Computed values

Within r²SCAN, F_O in a-Ga2O3 (at an O site originally bonded to Ga at 1.81 Å, Ga at 1.87 Å, Ga at 1.92 Å) (remark: a learned potential made the glass; not checked against measurements; one site in one model) is found to have a reaction energy ΔE for V_O (charge 0) + ½F2 → filled site (charge +1) with E_F at the conduction band minimum (negative if favourable) of -4.04 eV and a reaction energy ΔE for V_O (charge +2) + ½F2 → filled site (charge +1) with E_F at the conduction band minimum (negative if favourable) of -4.75 eV.
chlorine substituting for oxygen in amorphous gallium zinc oxide with Ga:Zn = 1:5 (at an O site originally bonded to Zn at 1.90 Å, Zn at 1.95 Å, Zn at 1.99 Å, Zn at 2.06 Å) was studied in HISS (remark: a learned potential made the glass; not checked against measurements; one site in one model), where its reaction energy ΔE for V_O (charge 0) + ½Cl2 → filled site (charge +1) with E_F at the conduction band minimum (negative if favourable) equals -1.96 eV and its reaction energy ΔE for V_O (charge +2) + ½Cl2 → filled site (charge +1) with E_F at the conduction band minimum (negative if favourable) equals -3.35 eV.
Within HSE06 (relaxed in HSE06), Cl on O's site in amorphous In-Ga-Zn oxide (In:Ga:Zn = 1:3:6) (mean over sites) (remark: a learned potential made the glass; not checked against measurements) is found to have a reaction energy ΔE for V_O (charge 0) + ½Cl2 → filled site (charge +1) with E_F at the conduction band minimum (negative if favourable) of -1.65 eV and a reaction energy ΔE for V_O (charge +2) + ½Cl2 → filled site (charge +1) with E_F at the conduction band minimum (negative if favourable) of -2.25 eV.
Within HSE06, F_O in amorphous In-Ga-Zn-O (In:Ga:Zn = 10:1:1) (mean over 3 sites with 3 In around the replaced O) (remark: a learned potential made the glass; not checked against measurements; the sites that gave a value needn't be typical) is found to have a reaction energy ΔE for V_O (charge 0) + ½F2 → filled site (charge +1) with E_F at the conduction band minimum (negative if favourable) of -4.55 eV.
Cl_O in a-InGaZnO4 (at an O site originally bonded to Ga at 1.83 Å, Zn at 1.93 Å, Zn at 1.96 Å) was studied in r²SCAN (remark: a learned potential made the glass; not checked against measurements; one site in one model), where its reaction energy ΔE for V_O (charge 0) + ½Cl2 → filled site (charge +1) with E_F at the conduction band minimum (negative if favourable) equals -2.72 eV and its reaction energy ΔE for V_O (charge +2) + ½Cl2 → filled site (charge +1) with E_F at the conduction band minimum (negative if favourable) equals -1.76 eV.
F on O's site in amorphous In-Ga oxide (In:Ga = 2:1) (at an O site originally bonded to Ga at 1.84 Å, In at 2.11 Å, In at 2.20 Å) was studied in r²SCAN (remark: a learned potential made the glass; not checked against measurements; one site in one model), where its reaction energy ΔE for V_O (charge 0) + ½F2 → filled site (charge +1) with E_F at the conduction band minimum (negative if favourable) equals -5.15 eV and its reaction energy ΔE for V_O (charge +2) + ½F2 → filled site (charge +1) with E_F at the conduction band minimum (negative if favourable) equals -3.43 eV.
Within HSE06, N_O in amorphous In-Ga-Zn-O (In:Ga:Zn = 1:4:1) (at an O site originally bonded to Ga at 1.82 Å, Ga at 1.83 Å, Zn at 2.02 Å) (remark: a learned potential made the glass; not checked against measurements, and a related check on crystals missed; one site in one model) is found to have a reaction energy ΔE for V_O (charge 0) + ½N2 → filled site (charge -1) with E_F at the conduction band minimum (negative if favourable) of 0.00 eV and a reaction energy ΔE for V_O (charge +2) + ½N2 → filled site (charge -1) with E_F at the conduction band minimum (negative if favourable) of -1.58 eV.
nitrogen substituting for oxygen in amorphous indium gallium oxide with In:Ga = 3:1 (at an O site originally bonded to Ga at 1.84 Å, Ga at 1.98 Å, In at 2.24 Å, In at 2.43 Å) was studied in HISS (remark: a learned potential made the glass; not checked against measurements, and a related check on crystals missed; one site in one model), where its reaction energy ΔE for V_O (charge 0) + ½N2 → filled site (charge -1) with E_F at the conduction band minimum (negative if favourable) equals -0.62 eV and its reaction energy ΔE for V_O (charge +2) + ½N2 → filled site (charge -1) with E_F at the conduction band minimum (negative if favourable) equals -0.19 eV.